Calculated properties

CrB-type NbB (space group Cmcm), oxygen substituting for boron (OB), 1 in every 14 substituted by HSE06 hybrid DFT → substitutional energy 0.5 eV
CuIn (space group P63/mmc), cadmium substituting for indium (CdIn), 1 in every 12 substituted by HSE06 hybrid DFT (remark: doubtful) → substitutional energy -0.1 eV
YNi3Si3 (space group I4/mmm), gold substituting for nickel (AuNi) (5-fold site), 1 in every 12 substituted by DFT (PBEsol) → substitutional energy 1.1 eV
Nb4W2C5 (space group C2), Se substituting for C (site 4 of 5), 1 in 15 by HSE06 hybrid DFT (remark: doubtful: it includes the strain energy of another functional's geometry) → substitutional energy 3.3 eV
Mg2C3 (space group C2/m), germanium substituting for carbon (GeC) (5-fold site), 1 in every 24 substituted by PBEsol+D3(BJ) (remark: doubtful: it includes the strain energy of another functional's geometry) → substitutional energy 2.3 eV
Sc3SnO (space group C2/m), bismuth substituting for tin (BiSn), 1 in every 6 substituted by WC (remark: doubtful: it includes the strain energy of another functional's geometry) → substitutional energy 0.8 eV
Zr3Ag3S8 (space group R-3m), tin substituting for zirconium (SnZr), 1 in every 6 substituted by DFT (PBEsol) → substitutional energy 3.6 eV
Ti2MoAl5 (space group P4/mmm), hafnium substituting for titanium (HfTi) (site 2 of 2), 1 in every 8 substituted by MACE-MPA-0 (machine-learned potential) → substitutional energy 0.3 eV
Rh3In (space group I4/mmm), thallium substituting for indium (TlIn), 1 in every 8 substituted by DFT (PBEsol) → substitutional energy 1.2 eV
NbMoS2Se2, arsenic substituting for sulfur (AsS) (next to 1 Mo and 2 Nb) in a sheet, 1 in every 12 substituted by DFT (PBEsol) → substitutional energy 2.2 eV
Li7TaO6 (space group R3), S substituting for O (6-fold site), 1 in 24 by DFT (PBEsol) → substitutional energy 3.2 eV
W3MoS6Se2 (space group Imm2), chlorine substituting for selenium (ClSe), 1 in every 4 substituted by rVV10 → substitutional energy 0.7 eV
phenacite-type Ge3N4, tellurium substituting for germanium (TeGe), 1 in every 12 substituted by PET-OMAD-S (machine-learned potential) → substitutional energy 4.9 eV
NaCl-type MnN, ruthenium substituting for manganese (RuMn), 1 in every 16 substituted by DFT (PBEsol) (remark: not the ground state) → substitutional energy 2.3 eV
MnCo2Ge (space group Fm-3m), lutetium substituting for manganese (LuMn), 1 in every 8 substituted by r2SCAN meta-GGA → substitutional energy 0.6 eV
Bi2CuO4 (space group P4/ncc), selenium substituting for oxygen (SeO), 1 in every 16 substituted by SevenNet-l3i5 (machine-learned potential) (remark: not the ground state) → substitutional energy 2.6 eV
HfSe3 (space group P21/m), lanthanum substituting for hafnium (LaHf), 1 in every 8 substituted by MACE-MPA-0+D3(BJ) (machine-learned potential) (remark: doubtful) → substitutional energy -0.6 eV
TaCoSi (space group F-43m), vanadium substituting for tantalum, 1 in every 8 substituted by r2SCAN+rVV10 → substitutional energy 0.4 eV
Ni3CuAl4 (space group Im-3m), Zn substituting for Al, 1 in 16 by HSE06 hybrid DFT → substitutional energy 0.8 eV
Pt9In2Bi (space group P4/mmm), tin substituting for bismuth (SnBi), 1 in every 4 substituted by PET-OMat-S (machine-learned potential) → substitutional energy -1.4 eV
Zr5Ni4Al (space group P4/m), V substituting for Zr (4-fold site), 1 in 15 by HSE06 hybrid DFT → substitutional energy 0.3 eV
CuAl7 (space group P4/mmm), silver substituting for copper (AgCu), 1 in every 8 substituted by r2SCAN meta-GGA → substitutional energy 0.5 eV
Ga3Al4P4As3 (space group R3m), Sb substituting for P (site 2 of 4), 1 in 12 by SevenNet-0 (machine-learned potential) → substitutional energy 0.8 eV
ZrPd3Ge2 (space group Pmc21), hafnium substituting for zirconium (HfZr), 1 in every 4 substituted by r2SCAN meta-GGA → substitutional energy 0.3 eV